DFT results

| Formula | Space group | Theory | Result |
|---|---|---|---|
| Y₂Pd₅Cu₅ | Pmmm, no. 47 | r²SCAN | ε2 at 3 eV excluding the intraband (Drude) term 11; ε2 at 5 eV excluding the intraband (Drude) term 6.2 |
| Nb₄VRu₅ | P4/mmm, no. 123 | r²SCAN | ε2 at 3 eV excluding the intraband (Drude) term 31; ε2 at 5 eV excluding the intraband (Drude) term 16 |
| Ba₂AlNpS₆ | Fm3̄m, no. 225 | r²SCAN | ε2 at 0.5 eV excluding the intraband (Drude) term 20; ε2 at 0.75 eV excluding the intraband (Drude) term 3.7; ε2 at 1 eV excluding the intraband (Drude) term 2.2; ε2 at 1.25 eV excluding the intraband (Drude) term 4.2; ε2 at 1.5 eV excluding the intraband (Drude) term 2.7; ε2 at 2 eV excluding the intraband (Drude) term 3.1 |
| CaSc₃Zn₄ | P4/mmm, no. 123 | r²SCAN | ε2 at 3 eV excluding the intraband (Drude) term 11; ε2 at 5 eV excluding the intraband (Drude) term 4.9 |